Computed values

Q: What does r2SCAN give for an O atom (bonded to 1 In, 1 Ga and 1 Zn; 2.82 Å from the defect) at an O vacancy (charge 0; the missing O was bonded to 1 In, 1 Ga and 1 Zn; nearest metals In at 1.6 Å, Ga at 1.6 Å, Zn at 2.7 Å, Zn at 3.1 Å and Ga at 3.4 Å) in amorphous InGaZnO4 (remark: such values missed their lab check; a learned potential made the glass)?
A: The quadrupole coupling C_Q of ¹⁷O is 4.89 MHz and the field-gradient asymmetry η is 0.54.